Calculated properties

AgCu2AuSn2(100) surface [I4mm, #107], film 4.1 angstroms in thickness; DFT-PBEsol; surface energy 0.93 J/m²
cubic NbC(001) surface, film 13.3 angstroms in thickness; PET-MAD-S 1.6 (machine-learned potential); surface energy 1.42 J/m² [experiment: NbC (Fm-3m): mean surface energy 2.35 J/m²]
tetragonal ZrO2(100) surface, film 3.6 angstroms in thickness; DFT-PBE (remark: doubtful: it includes the strain energy of another functional's geometry); surface energy 0.83 J/m² [experiment: ZrO2 (tetragonal, P42/nmc): mean surface energy 0.9 J/m² (nanostructure, surface enthalpy, nanocrystalline samples, area from XRD crystallite size, oxide melt solution calorimetry)]
Ta3WMo2(010) surface [Amm2, #38], film 9.6 angstroms in thickness; DFT-r2SCAN; surface energy 3.53 J/m²
PtCu3 [C2/m], (010) surface, 6.8 Å film; r²SCAN+rVV10 (remark: doubtful: it includes the strain energy of another functional's geometry); surface energy 2.17 J/m²
α-SnS(010) surface, film 6.0 angstroms in thickness; DFT-r2SCAN (remark: doubtful: it includes the strain energy of another functional's geometry); surface energy 0.47 J/m²
WZ InAs(10-10) surface, film 3.8 angstroms in thickness; PET-MAD-S 1.6 (machine-learned potential); surface energy 0.43 J/m² [experiment: InAs (F-43m): surface energy 0.43 J/m² (single crystal, (110) face, indentation)]
La2ScInO6(010) surface [P21/c, #14], film 8.8 angstroms in thickness; WC (remark: doubtful: it includes the strain energy of another functional's geometry); surface energy 1.21 J/m²
Zn2SSe [R3m], (11-20) surface, 4.0 Å film; MACE-MPA-0 (machine-learned potential); surface energy 0.26 J/m²
CdGeN2(11-20) surface [P3m1, #156], film 9.8 angstroms in thickness; DFT-PBE (remark: doubtful: it includes the strain energy of another functional's geometry); surface energy 0.42 J/m²
HfSnO4(010) surface [Cmmm, #65], film 10.4 angstroms in thickness; DFT-PBE; surface energy 1.21 J/m²
Rh(311) surface, film 9.1 angstroms in thickness; r²SCAN+rVV10 (remark: doubtful: it includes the strain energy of another functional's geometry); surface energy 3.02 J/m²